We ran r2SCAN on a Σ17(223) grain boundary in Ir with C in hole 3 and N for its roomy atom and P for its tight atom and found that its E_seg per defect is -1.21 eV and its GB expansion e_GB is 1.14 Å. When the Mo Σ11(332) grain boundary with O at interstitial site 2 is calculated with r2SCAN (our DFT code, on a learned potential's structure, mesh ang: 32), the E_seg per defect is -2.35 eV. We ran PET-MAD (a learned potential) on atomic oxygen on the V(110) surface following a 3 L O2 exposure at 350 K and found that its adsorption energy of the last O atoms added is -5.33 eV and its mean adsorption energy of oxygen is -6.12 eV. When a Σ19 grain boundary in molybdenum with boundary plane (116) is calculated with LDA (CP2K, unrelaxed, basis: double-ζ polarised, grid ry: 600, mesh ang: 28, reach ang: 12, transmission mesh ang: 130), the specific GB resistivity γ is 0.847 fΩ m². When O on the Ru(0001) surface under +2% strain following a 14 L O2 exposure at 400 K is calculated with BEEF-vdW (VASP), the adsorption energy of the last O atoms added is -1.86 eV and the mean adsorption energy of oxygen is -2.32 eV. We ran HSE06 (VASP, on a learned potential's structure, mesh: 2) on the Si⁰–Si²⁺–O hop of one arsenic atom at a rough Si(001)–SiO2 boundary (no. 27, with Si–Si = 2.45 Å and Si–O–Si = 142°) and found that its hopping barrier is 2.04 eV. We ran r2SCAN (VASP, unrelaxed, k points: 2) on B for Si in plane 2 (site 1, with 4 Si as neighbours) at a contact of amorphous Ti0.50Si0.50 on Si, sample 23 and found that its energy of segregation from the bulk is -0.53 eV and its n-SBH change is 0.270 eV. When the Mo Σ5(310) GB with two S interstitials (sites 1 and 3) is calculated with r2SCAN (VASP, on a learned potential's structure, cutoff ev: 450, mesh ang: 32, semicore: True), the E_seg per defect is -2.38 eV. We ran r2SCAN (VASP, hop ceiling: 0.16) on atomic oxygen on the Co(0001) surface following a 100 L O2 exposure at 250 K and found that its adsorption energy of the last O atoms added is -1.60 eV and its mean adsorption energy of oxygen is -2.55 eV. When Pt hopping along Si²⁺-O-Si⁴⁺ at a Si(110)/SiO2 interface, model D (across 30: Si-O-Si 163°) at +0.5% strain is calculated with HSE06 (CP2K, on relaxed structures, auxiliary basis: admm-tz2p), the E_form vs. the atom in crystalline Si is 2.18 eV. When substitutional Sb on Si site 1, coordinated by 2 Ti and 2 Si, on the film side of the interface between Si and amorphous Ti0.50Si0.50 (wide sample 9) is calculated with HSE06 with spin–orbit coupling, the energy of segregation from the bulk is -1.23 eV and the n-SBH change is -0.053 eV. When O hopping along O-Si⁴⁺-O in amorphous SiO2, model C (around 55: Si-O-Si 131° and 142°) at -2.2% strain is calculated with r2SCAN (VASP, on a learned potential's structure), the hopping barrier is 1.83 eV. We ran HSE06 on Si hopping along Al(for Si⁰)-Si³⁺-O at a Si(110)/SiO2 interface, model E (entry 54: Si-Si 2.30 Å, Si-O-Si 146°) and found that its E_form vs. the atom in crystalline Si is 2.13 eV, its reaction energy ΔE for the diffusion step is 2.28 eV and its hopping barrier is 3.16 eV. We ran r2SCAN on silicon contacted by amorphous Ti0.50Si0.50 (sample 26) with P in place of Si at site 4 of plane 3 (4 neighboring Si atoms) and found that its volume change on adding the dopant is 1.22 Å3, its residual energy (dopant removed) is 0.0013 eV and its magnitude of the residual volume change after removing the dopant is 0.10 Å3. When a Σ11(332) grain boundary in W with F in hole 1 is calculated with r2SCAN (CP2K, on a learned potential's structure, mesh ang: 28, transmission mesh ang: 130), the specific GB resistivity γ is 1.565 fΩ m². We ran HSE06 with spin–orbit coupling on wide sample 3 of the a-Ti0.50(Si,Ge)0.50/Si0.5Ge0.5 contact stack with P in place of Si in the film (site 19, coordination shell of 7 Ti, 1 Ge and 1 Si) and found that its energy of segregation from the bulk is -1.13 eV and its n-SBH change is -0.002 eV. We ran HSE06 (VASP, layers: 4) on O2 on Rh(111) with 3/8 ML of preadsorbed O away from the pair and found that its O2 dissociation barrier is 0.00 eV, its dissociative adsorption energy of O2 is -2.27 eV and its surface work function φ prior to O2 adsorption is 6.35 eV. When In for Si in plane 4 (site 1, with 4 Si as neighbours) at a contact of amorphous Ti0.50Si0.50 on Si, sample 11 is calculated with HSE06 with spin–orbit coupling, the energy of segregation from the bulk is -0.95 eV and the n-SBH change is 0.456 eV. When Sn in a void of the film (site 2, with 3 Ti and 6 Si as neighbours) at a contact of amorphous Ti0.50Si0.50 on Si, sample 1 is calculated with HSE06 with spin–orbit coupling, the energy of segregation from the bulk is 1.27 eV and the n-SBH change is 0.063 eV. When oxygen on Ir(111) at -3.5% strain is calculated with the mean of r2SCAN and BEEF-vdW, the oxygen adsorption energy (θ = 1/4 ML) is -1.39 eV, the ν(O–surface) at 1/4 ML coverage is 528 1/cm and the E(swapped) − E(unswapped) for the top two layers under oxygen is 0.00 eV atom⁻¹. When oxygen on a monolayer of Rh on Ir on Rh(111) at +1% strain is calculated with BEEF-vdW (VASP, free layers: 3, k points: 12, layers: 7), the oxygen adsorption energy (θ = 1/4 ML) is -1.85 eV and the adsorption energy of oxygen on increasing the coverage from 1/4 to 1/2 ML is -1.41 eV. When a (11-22) grain boundary in Ru with O in hole 1 is calculated with PET-MAD (a learned potential), the E_seg per defect is -0.51 eV and the GB expansion e_GB is 0.309 Å. When the GaCl insertion step at the H3Si–AsH2 bond is calculated with CCSD(T) at the basis limit, the well depth of the reactant complex is 14.76 kJ mol⁻¹, the barrier to insertion is 134.60 kJ mol⁻¹ and the reaction energy ΔE is -36.97 kJ mol⁻¹. We ran r2SCAN (our DFT code, on a learned potential's structure) on a (20-21) grain boundary in Ru with C in hole 2 and found that its specific GB resistivity γ is 0.528 fΩ m². We ran r2SCAN (VASP, four layers) on O adsorbed on monolayer W on Os(0001) and found that its oxygen adsorption energy (θ = 1/4 ML) is -4.34 eV and its adsorbate-induced work function change at 1/4 ML is -0.32 eV. When a Σ9(221) grain boundary in Rh with O in hole 1 is calculated with r2SCAN (VASP, on a learned potential's structure, cutoff ev: 450, mesh ang: 32, semicore: True), the E_seg per defect is -1.06 eV. When O adsorbed on monolayer Co on Ru(0001) is calculated with r2SCAN (our DFT code, four layers), the oxygen adsorption energy (θ = 1/4 ML) is -3.22 eV and the ν(O–surface) at 1/4 ML coverage is 428 1/cm. When As for Ge in plane 3 (site 4, with 4 Si as neighbours) at a contact of amorphous Ni0.50(Si,Ge)0.50 on Si0.5Ge0.5, sample 2 is calculated with HSE06 with spin–orbit coupling, the energy of segregation from the bulk is -0.7 eV and the n-SBH change is -0.627 eV. We ran r2SCAN (our DFT code, on a learned potential's structure, cutoff ev: 520, lead ang: 28, mesh ang: 32, transmission mesh ang: 130) on a Σ5 (210) boundary in rhodium containing a substitutional chlorine impurity at the expanded site and found that its specific GB resistivity γ is 0.672 fΩ m². When O adsorbed on monolayer Ir on Ru(0001) is calculated with the mean of r2SCAN and BEEF-vdW, the oxygen adsorption energy (θ = 1/4 ML) is -1.41 eV, the adsorption energy of oxygen on increasing the coverage from 1/4 to 1/2 ML is -0.99 eV, the E_ads(O) from 1/2 to 1 ML is 0.16 eV and the E(swapped) − E(unswapped) for the top two layers under oxygen is -0.31 eV atom⁻¹. We ran HSE06 on Si migration along the Si⁰–Si²⁺–O path at the Si(111)/SiO2 interface under -2.0% strain (model A, entry 28, Si–Si = 2.46 Å, ∠Si–O–Si = 136°) and found that its E_form vs. the atom in crystalline Si is 2.52 eV and its reaction energy ΔE for the diffusion step is 1.00 eV. When O hopping along Si³⁺-GeH2(for O)-Si⁴⁺ at a Si(111)/SiO2 interface, model A (across 22: Si-O-Si 141°) at +2.0% strain is calculated with HSE06 (VASP, on relaxed structures, arrangements: 3, force limit: 0.015), the reaction energy ΔE for the diffusion step is -0.180 eV.